Simulation summary

At the r2SCAN+U level, monoclinic RuScFeO$_{5}$ (Cc) shows a site magnetic moment (max.) of 3.85 μ_B, a μ$_{0M}$ of 0.00 T and an energy change from FM to the most stable non-FM ordering of -109 meV per magnetic atom.

At the r2SCAN+U level, orthorhombic CoMg$_{2}$O$_{4}$ (Cmmm) shows a site magnetic moment (max.) of 1.04 μ_B, a μ$_{0M}$ of 0.00 T and an energy change from FM to the most stable non-FM ordering of -7 meV per magnetic atom.

At the SCAN level, orthorhombic CuPbO$_{2}$ (Imma) shows a site magnetic moment (max.) of 0.59 μ_B, a μ$_{0M}$ of 0.00 T and an energy change from FM to the most stable non-FM ordering of -73 meV per magnetic atom.

According to DFT-r2SCAN, Ba3CS (I41/amd) (remark: the magnetic order is undecided) has a site magnetic moment (max.) of 0.05 μ_B, a μ$_{0M}$ of 0.01 T and an abs(P(E$_{F}$)) of 19 %.

According to DFT-r2SCAN, orthorhombic Cu$_{2}$BaO$_{3}$ (Fdd2) has a site magnetic moment (max.) of 0.47 μ_B, a μ$_{0M}$ of 0.00 T and an energy change from FM to the most stable non-FM ordering of -5.9 meV per magnetic atom.

At the r2SCAN+U level, rhombohedral MnCoO$_{3}$ (R$\bar{3}$) shows a site magnetic moment (max.) of 2.58 μ_B, a μ$_{0M}$ of 0.00 T and an energy change from FM to the most stable non-FM ordering of -52 meV per magnetic atom. In experiments on it, the saturation magnetisation is 0.161 T (ilmenite, 298 K).

At the HSE06+D3 level, tetragonal TiCrZnSe$_{3}$S (P4$_{1}$) shows a site magnetic moment (max.) of 2.90 μ_B and a μ$_{0M}$ of 0.34 T.

At the DFT-r2SCAN level, monoclinic ZnPdIrRuNiY (Cm) (remark: the magnetic order is undecided) shows a site magnetic moment (max.) of 0.48 μ_B, a μ$_{0M}$ of 0.01 T, an abs(P(E$_{F}$)) of 1 % and an energy change from FM to the most stable non-FM ordering of 0.0 meV per magnetic atom.

At the r2SCAN+rVV10 level, MoMn3As3 (P-1) shows a site magnetic moment (max.) of 3.86 μ_B, a μ$_{0M}$ of 0.72 T, an abs(P(E$_{F}$)) of 13 % and an energy change from FM to the most stable non-FM ordering of -11 meV per magnetic atom.

At the r2SCAN+U level, Fe3O4 (C2/m) shows a site magnetic moment (max.) of 3.92 μ_B, a μ$_{0M}$ of 0.77 T and an energy change from FM to the most stable non-FM ordering of -152 meV per magnetic atom. As measured, Fe3O4 (Fd-3m) has an ordered moment of 3.6 μB (single crystal, for Fe, 298 K, B (octahedral) site, possibly 1.2% Ti, room temperature uncertain). As measured, Fe3O4 (spinel, Fd-3m) has a saturation magnetisation of 0.6 T (293 K).

At the DFT-r2SCAN level, Mn4Pt2Zn2C (P4/mmm) shows a site magnetic moment (max.) of 3.43 μ_B, a μ$_{0M}$ of 0.00 T, an abs(P(E$_{F}$)) of 0.00 % and an energy change from FM to the most stable non-FM ordering of -25 meV per magnetic atom.

According to r2SCAN+U, Fe5O7 (Cm) has a site magnetic moment (max.) of 3.92 μ_B, a μ$_{0M}$ of 0.40 T and an energy change from FM to the most stable non-FM ordering of -116 meV per magnetic atom.